Formula, System, Method, Remark, Electronic contribution to the permittivity along a, High-frequency relative permittivity ε∞ in the b direction, Electronic (ion-clamped) permittivity along c
NdGaO3 in its perovskite form, "space group 62 (Pnma), zero applied stress, pseudo-cubic basis with c ≥ b ≥ a", PBEsol on r2SCAN+rVV10 geometries, this method missed its lab check, 4.80, 4.93, 4.93
anatase TiO2 with 2 Ta for Ti and 2 N for O in 8 formula units, "lowest arrangement found, stress-free, space group P2221, the ideal anatase cell's axes a ≤ b", DFT (PBEsol), the same calculation in PBEsol on the r2SCAN+rVV10 structure missed its lab check, 7.13, 7.13, 6.66
anatase-type TiO2 containing 1 interstitial H and 1 Ti-site Sc for every 16 formula units, "stress-free Pm cell, most stable ordering found, in the frame of the ideal anatase cell with a ≤ b", PBEsol on r2SCAN+rVV10 geometries, this method missed its lab check, 6.66, 6.46, 6.03
"TiO2 (rutile phase, 8-f.u. supercell, 1 Ti replaced with Si)", "P-1 phase in a (101) film epitaxially constrained to the RuO2 lattice, referred to ideal rutile axes", PBEsol on r2SCAN+rVV10 geometries, this method missed its lab check, 6.85, 6.68, 8.05
rutile modification of TiO2, "stress-free, space group P42/mnm, the ideal rutile cell's axes a ≤ b", PBEsol on r2SCAN+rVV10 geometries, this method missed its lab check, 7.40, 7.40, 8.86
perovskite SrTiO3 with 1 Ti for Sr and 1 Sr vacancy in 4 formula units, "lowest arrangement found, stress-free, space group P1, pseudocubic axes a ≤ b ≤ c", DFT (PBEsol), the same calculation in PBEsol on the r2SCAN+rVV10 structure missed its lab check, 5.45, 5.35, 4.97
rutile modification of TiO2, "(110) film clamped to the lattice of IrO2, space group Cmm2, the ideal rutile cell's axes a ≤ b", DFT (PBEsol), the same calculation in PBEsol on the r2SCAN+rVV10 structure missed its lab check, 7.24, 7.24, 7.19
NaTaO3 in its perovskite form, "(001) film, -1% biaxial epitaxial strain, Pnma, apc ≤ bpc", DFT-LDA, the same calculation in PBEsol on the r2SCAN+rVV10 structure missed its lab check, 5.32, 5.32, 5.32
perovskite (BaTiO3)_8 containing 5 substitutional Ca at Ba positions, "zero-stress SQS, single configuration, sp. gr. Pmm2, pseudocubic c ≥ b ≥ a", PBEsol on r2SCAN+rVV10 geometries, this method missed its lab check, 6.07, 6.09, 5.40
rutile-type TiO2 with 1 Al and 1 Ta substituted on the Ti sublattice per 8-formula-unit cell, "coherent epitaxial (101) film on SnO2, most stable of the arrangements tested, P1 structure, in the ideal rutile frame", PBEsol on r2SCAN+rVV10 geometries, this method missed its lab check; for one orientation of the dopants, 5.85, 5.79, 7.23
GdScO3 in its perovskite form, "film orientation: (001), biaxial strain: -1%, SG: P21/m, axes: pseudocubic, a ≤ b", DFT-LDA, the same calculation in PBEsol on the r2SCAN+rVV10 structure missed its lab check, 4.97, 4.69, 4.96
rutile-type TiO2 with 2 substitutional Al on the Ti sublattice and 1 vacancy on the O sublattice per 8-formula-unit cell, "most stable configuration found, (100)-oriented film, -2% in-plane biaxial strain, P1 symmetry, axes of the ideal rutile cell", DFT (PBEsol), the same calculation in PBEsol on the r2SCAN+rVV10 structure missed its lab check, 5.61, 5.40, 6.47
"(N, H) co-doped rutile TiO2 (1 O-site N and 1 interstitial H in 16 f.u.)", "lowest in energy of the arrangements tried, relaxed to σij = 0, Cm space group, indexed on the ideal rutile cell with a ≤ b", DFT-LDA, the same calculation in PBEsol on the r2SCAN+rVV10 structure missed its lab check; the rutile cell can't hold a distortion that may lower it, 7.43, 7.50, 8.83
perovskite SrTiO3, "(110) film clamped to the lattice of SrIrO3, space group Cc, pseudocubic axes a ≤ b", DFT-LDA, the same calculation in PBEsol on the r2SCAN+rVV10 structure missed its lab check, 6.28, 6.28, 6.17
a (001) superlattice of perovskite SrTiO3 and CaTiO3, "1 and 1 cation planes in turn, stress-free, space group Pmc21, pseudocubic axes a ≤ b", PBEsol on r2SCAN+rVV10 geometries, this method missed its lab check, 6.12, 6.12, 6.22
perovskite SrTiO3 with 1 Ba for Sr in 4 formula units, "stress-free, space group Pm, pseudocubic axes a ≤ b ≤ c", PBEsol on r2SCAN+rVV10 geometries, this method missed its lab check; a lower form of the perovskite cell exists, 6.29, 6.15, 6.15